Calculated properties

[r2SCAN+rVV10] (10-10) surface of AlN with one OH group bound to each outermost aluminum atom and one hydrogen atom to each outermost nitrogen atom, W atom (in F6W; bonded to 6 F, and to O of the surface) of reacted WF6 (turned into F6OW (with O from the slab, on Al)), coverage 1.08 per nm² (remark: the surface is metastable, as it has a lower form; other products may be lower): shortest bond length W-F = 1.84 Å, longest bond length W-F = 2.25 Å, bond length W-O (to the surface) = 1.72 Å, height above the adsorbate-free surface's top heavy atom = 1.8 Å
[r2SCAN+rVV10] hydroxylated monoclinic ZrO2(-111), with 4.5 bridging OH per nm², W atom (bonded to 6 F, and to 2 O of the surface) of intact adsorbed WF6, coverage 0.75 per nm² (remark: a bond of the surface opens): shortest bond length W-F = 1.85 Å, longest bond length W-F = 2.13 Å, shortest bond length W-O (to the surface) = 1.96 Å, longest bond length W-O (to the surface) = 2.03 Å, height above the adsorbate-free surface's top heavy atom = 1.1 Å